DFT results

r2SCAN gives TiNbMo [Fmm2] a C_abs/V of a small sphere in water (400–700 nm) of 13 μm²/μm³ and a C_abs/V of a small sphere in water (700–1350 nm) of 3.6 μm²/μm³. r²SCAN+rVV10 shifted to the HSE06 gap predicts that Rb2ZrS4 [Pbca] has a photon energy at which the direct absorption coefficient reaches 1 μm⁻¹ of 2.85 eV, a theoretical onset–gap separation (E_onset − E_gap) of 0.01 eV, a photon energy at which the direct absorption coefficient reaches 10 μm⁻¹ of 2.91 eV, a direct absorption coefficient at 589 nm of 0.00 per μm and a maximum theoretical PV efficiency for a 0.5-micrometer-thick absorber (direct absorption only) of 6.4 %. r2SCAN gives Nb4AgAu5 [P4/mmm] a Vzz(Ag) of 1.91 ×10²¹ V/m² and a ηQ(Ag) of 0.00. r²SCAN shifted to the HSE06 gap gives Rb3La3PuO8 [R-3m] an ordinary refractive index at 589 nm of 1.86 and a c-axis refractive index at 589 nm of 1.73. r2SCAN predicts that SrIn2Ga [Amm2] has an intraband plasma frequency of 3.92 eV, an RMS Fermi velocity of 6.53 ×10⁵ m/s, a ρ0λ product of 22.8 ×10⁻¹⁶ Ω m², a min. plasma freq. of 3.45 eV, a largest principal value of ωp of 4.36 eV and a ρ × λ (best axis) of 19.7 ×10⁻¹⁶ Ω m². r2SCAN gives TiTaN [P4/mmm] an intraband plasma frequency of 4.14 eV, an RMS Fermi velocity of 5.08 ×10⁵ m/s, a ρ0λ product of 15.4 ×10⁻¹⁶ Ω m², a min. plasma freq. of 3.75 eV, a largest principal value of ωp of 4.33 eV and a ρ × λ (best axis) of 14.9 ×10⁻¹⁶ Ω m². r2SCAN gives maucherite (Ni11As8) a ΔEf of -0.3 eV/atom. r2SCAN predicts that Sr3CaMg4 [P4/mmm] has a Vzz(Ca) of 0.64 ×10²¹ V/m², a ηQ(Ca) of 0.00, an unsigned quadrupole coupling constant (QCC) of Ca of 0.631 MHz and a highest nuclear quadrupole resonance frequency of calcium of 0.135 MHz. r²SCAN+rVV10 predicts that Tl2SnTe5 [I4/mcm] has a shear elastic modulus of 13.6 GPa, an elastic modulus of 34.8 GPa, a Poisson's ratio (μ) of 0.28, a ρ of 7.25 g/cm^3, a K of 25.9 GPa and a universal elastic anisotropy (AU) of 0.61. Experimentally, Tl2SnTe5 (I4/mcm) has a density of 7.54 g/cm³ (tetragonal, directly measured density). r²SCAN+rVV10 predicts that Rb2CdGaSb2 [Ibam] has a Fermi-level density of states g(EF) in the presence of SOC of 0.11 per eV per atom. r2SCAN gives Mn2Pt4Zn3 [C2/m] a stiffness matrix element C44 of 63.5 GPa, a stiffness matrix element C55 of 54.9 GPa, a stiffness matrix element C66 of 82.5 GPa, a stiffness matrix element C15 of 35.0 GPa, a stiffness matrix element C25 of -6.0 GPa and a stiffness matrix element C35 of -20.8 GPa. r2SCAN gives Ca2ZnIn [P4/mmm] an intraband plasma frequency of 4.43 eV, an RMS Fermi velocity of 6.89 ×10⁵ m/s, a ρ0λ product of 18.8 ×10⁻¹⁶ Ω m², a min. plasma freq. of 3.56 eV, a largest principal value of ωp of 5.79 eV and a ρ × λ (best axis) of 12.2 ×10⁻¹⁶ Ω m².